DFT results

Compound, Space group, Case, Functional, Result
La2Mo2O9, No. 1, hole-type charge carriers, r²SCAN+SOC, S at carrier concentration 1e+18 cm⁻³ and T = 300 K 683 μV/K; S at carrier concentration 1e+19 cm⁻³ and T = 300 K 485 μV/K; S at carrier concentration 1e+20 cm⁻³ and T = 300 K 288 μV/K; S at carrier concentration 1e+21 cm⁻³ and T = 300 K 91 μV/K
Ba2La2O5, No. 62, electron carriers, r²SCAN+SOC, S at carrier concentration 1e+18 cm⁻³ and T = 300 K -424 μV/K; S at carrier concentration 1e+19 cm⁻³ and T = 300 K -233 μV/K; S at carrier concentration 1e+20 cm⁻³ and T = 300 K -77 μV/K; S at carrier concentration 1e+21 cm⁻³ and T = 300 K -16 μV/K
Sr2PtHfO6, C2/m, holes, HSE06+SOC, S at carrier concentration 1e+18 cm⁻³ and T = 300 K 732 μV/K; S at carrier concentration 1e+19 cm⁻³ and T = 300 K 534 μV/K; S at carrier concentration 1e+20 cm⁻³ and T = 300 K 337 μV/K; S at carrier concentration 1e+21 cm⁻³ and T = 300 K 152 μV/K
AgBS2, I-42d, electrons, HSE06+SOC, S at carrier concentration 1e+18 cm⁻³ and T = 300 K -364 μV/K; S at carrier concentration 1e+19 cm⁻³ and T = 300 K -177 μV/K; S at carrier concentration 1e+20 cm⁻³ and T = 300 K -52 μV/K
ZnAlSbTe, No. 160, electron carriers, HSE06+SOC, S at carrier concentration 1e+18 cm⁻³ and T = 300 K -311 μV/K; S at carrier concentration 1e+19 cm⁻³ and T = 300 K -190 μV/K; S at carrier concentration 1e+20 cm⁻³ and T = 300 K -127 μV/K; S at carrier concentration 1e+21 cm⁻³ and T = 300 K -52 μV/K
AgAuTeSe3, P21/m, electrons, HSE06+SOC, S at carrier concentration 1e+18 cm⁻³ and T = 300 K -376 μV/K; S at carrier concentration 1e+19 cm⁻³ and T = 300 K -190 μV/K; S at carrier concentration 1e+20 cm⁻³ and T = 300 K -69 μV/K; S at carrier concentration 1e+21 cm⁻³ and T = 300 K -37 μV/K
Ca2Pd2Ge, No. 43, hole-type charge carriers, HSE06+SOC, S at carrier concentration 1e+18 cm⁻³ and T = 300 K -21 μV/K; S at carrier concentration 1e+19 cm⁻³ and T = 300 K -20 μV/K; S at carrier concentration 1e+20 cm⁻³ and T = 300 K -6 μV/K; S at carrier concentration 1e+21 cm⁻³ and T = 300 K 23 μV/K
tetragonal Sr2CaWO6, -, hole-type charge carriers, HSE06+SOC, S at carrier concentration 1e+18 cm⁻³ and T = 300 K 810 μV/K; S at carrier concentration 1e+19 cm⁻³ and T = 300 K 612 μV/K; S at carrier concentration 1e+20 cm⁻³ and T = 300 K 413 μV/K; S at carrier concentration 1e+21 cm⁻³ and T = 300 K 216 μV/K